Simulation summary

Task: estimate the WC result for WC-type NbN (space group P-6m2).
Answer: density of states within about 0.2 eV of the Fermi energy 0.117 states/eV per atom

Q: What does PBE give for a neutral Si-on-Ru antisite in LaRu₂Si₂ (space group I4/mmm) (calculated in a cell of 25 atoms)?
A: The mean outward relaxation of the nearest neighbours around the defect is 0.103 angstrom and the maximum displacement of a host atom from its unrelaxed position is 0.120 angstrom.